| compound | case | method | remark | result |
|---|---|---|---|---|
| aqueous cleavage of the Si-O bond of C6H18O3Si3 (SMILES C[Si]1(C)O[Si](C)(C)[O:2][Si:1](C)(C)O1, between its mapped atoms) by water | direct mechanism in pure water, no adduct, 3 extra explicit H2O | r2SCAN-D4/SMD//B3LYP-D4 | this method missed its lab check; the change with temperature is unreliable | log10(k_Eyring/s⁻¹) per bond at 80 °C in pure water -7.9; log10(k_Eyring/s⁻¹) per bond at 160 °C in pure water -5.9 |
| GaN | point defect F_N, neutral, off-site F, vacancy–interstitial-like, defect concentration 1×10²⁰ cm⁻³ | r2SCAN + T-matrix and Boltzmann transport | this method missed its lab check; rough, as an atom is too loosely held to be harmonic | average mass-only phonon-defect scattering rate at 1 THz 0.00022 ns⁻¹; average mass-only phonon-defect scattering rate at 1.5 THz 0.0011 ns⁻¹; average mass-only phonon-defect scattering rate at 2 THz 0.0035 ns⁻¹; average mass-only phonon-defect scattering rate at 3 THz 0.018 ns⁻¹; average mass-only phonon-defect scattering rate at 4 THz 0.072 ns⁻¹; average mass-only phonon-defect scattering rate at 6 THz 0.11 ns⁻¹ |
| the gas-phase dissociative electron attachment e⁻ + CdBr2 → CdBr + Br⁻ | - | PBE0-D3(BJ)//ωB97X-D3(BJ) | not checked against measurements | 0 K thermochemical threshold energy 0.13 eV |
| pristine Mo(110) | surface Mo atom (bonded to 10 Mo, and to In of the adsorbate; level with the adsorbate-free surface's top heavy atom; one of 4 alike) beside reacted InMe3 (split into CH3In (on Mo) and 2 × CH3 (on Mo)), areal coverage of 0.89 per square nanometer | r2SCAN on r2SCAN+rVV10 geometries | other products may be lower | Bader charge on Mo in the ground state -0.07 e; Bader charge on Mo in the core-hole state, including the charge of the hole -0.53 e; initial-state Mo 3d5/2 CLS range over like atoms (max − min) 0.22 eV |